At the PBEsol on HSE06 geometries level, S on O's site next to a vacancy of O in monoclinic HfO2 [P21/c] (charge +1, spin 1/2, on the O site with 3 Hf at a mean 2.08 Å and the O site with 3 Hf at a mean 2.08 Å, about C1 symmetry, nucleus: O with 4 Hf at 2.10 to 2.29 Å, 2.15 Å from the atom with the most spin) shows an isotropic hyperfine interaction with the oxygen-17 nucleus of -6.51 MHz, a uniaxial hyperfine constant b of the oxygen-17 nucleus (A∥ = a + 2b) of -3.73 MHz, a ¹⁷O quadrupole coupling constant of 0.77 MHz and a spin-up minus spin-down electron count in the atom's Voronoi cell of 0.060 electrons. At the rev-vdW-DF2 level, the reaction MoBr4* + SiI3* → MoBr3* + SiBrI3* on Mo/Si-terminated tetragonal MoSi2(110) (remark: this method puts whole depositions too far uphill) shows a ΔE_rxn (species adsorbed separately) of 1.03 eV. At the DD-RSH-CAM level, Sr replacing Al in InAl7N8 [Cm] (an ordered alloy, on the 2a site with 4 N neighbours at a mean 1.91 Å) (remark: a charge may not be stable; this method missed its lab check on levels) shows a PL band width W(300 K) for electron capture by the 0 state of 0.58 eV. According to harmonic transition-state theory on optB88-vdW//rev-vdW-DF2, HCl(ad) → Cl(ad) + H(ad) on the Si-terminated NbSi2(10-12) slab pre-dosed with 13.7 O per nm² (1.53 nm² cell) (remark: the same calculation in rev-vdW-DF2 missed its lab check on clean surfaces' barriers; the surface itself rearranges; the layer rearranges into a lower form than its reference; an adsorbed state may be short-lived; only a state on top of the layer, and a chemisorbed one may have been missed; the layer has a lower arrangement that the search missed; counts from the reactant's rearranged layer; the top may be too high, as its layer is in a higher form than the reactant's; may include a further rebuilding of the surface; a lower path, on which other bonds change too, may exist; no saddle, as the path falls straight to the products) has a log10 kf(200 °C) in s⁻¹ of 11.9, a log10 kf(300 °C) in s⁻¹ of 11.7 and a log10 kf(400 °C) in s⁻¹ of 11.7. At the r2SCAN meta-GGA level, a regular Si-Si bond near the interface of SiO2 on Si(001) (model 3) (1.6 Å into the Si from interface 1, total charge 0, reaction: Si-Si + H2S → Si-SH + H-Si) (remark: one path at one site in one model; an end point may not be fully relaxed; more than one step, with one saddle converged; the products have a lower arrangement; only H's modes are counted, with one too many at the saddle; not checked against measurements) shows a zero-point energy correction to the forward activation energy, with hydrogen of -0.035 eV, a ΔE_ZPE‡ (forward, D) of -0.025 eV, a ΔZPE of the reverse barrier with hydrogen of -0.018 eV, a ZPVE correction to the reverse reaction barrier with D of -0.013 eV, a change in reaction energy due to zero-point energy, for hydrogen of -0.017 eV and a ZPE correction to ΔE_rxn with D in place of H of -0.012 eV. According to CCSD(T)//ωB97X-D3(BJ), the electron-attachment-induced cleavage of vapor-phase NbBr5 into neutral NbBr4 and the atomic bromine anion (remark: not checked against measurements) has a thermochemical onset at 0 K of -1.12 eV. At the rev-vdW-DF2 level, an ordered monolayer of the thiol C6H5F9S (R-SH → RS* + ½ H2, R = 1H,1H,2H,2H-perfluorohexyl) on (0001) face of bare cobalt (3.81 molecules per nm², 2 per cell) (remark: not checked against measurements; uncertain by about 0.2 μB) shows a coating-induced spin moment change of the ferromagnetic slab of -0.5 μB per molecule. At the r2SCAN meta-GGA level, Cr_Ti at the unstable stacking fault along the 1/3[-12-10] slip path on (10-10) in Ti [P63/mmc] (remark: this method probably overstates the magnetism) shows a μ(Cr) at the nearest site to the fault plane of 3.21 Bohr magnetons and a m_Cr away from the fault (bulk-like site) of 3.16 Bohr magnetons.